{"compound": "amorphous InGaZnO4 of low density (5.24 g/cm³)", "system": "In atom (neighbours O at 2.07, 2.09, 2.20, 2.22 and 2.32 Å; nearest metal Zn at 2.82 Å; 5.71 Å from the defect) at an O vacancy holding one H (charge 0; as H on metal; the missing O was bonded to 1 In, 1 Ga and 1 Zn; nearest metals Zn at 2.1 Å, Ga at 2.2 Å, In at 2.3 Å, Zn at 2.8 Å and In at 3.0 Å)", "method": "LAK on r²SCAN geometries", "remark": "not checked against measurements; a learned potential made the glass; the isotropic part lacks core polarization; this form is never the stable one in HSE06", "isotropic hyperfine interaction with the indium-115 nucleus [MHz]": 43.5, "weakest principal hyperfine coupling to the indium-115 nucleus [MHz]": 43.0, "¹¹⁵In A-tensor principal value (middle by absolute value) [MHz]": 43.2, "largest-magnitude principal value of the ¹¹⁵In hyperfine tensor [MHz]": 44.2}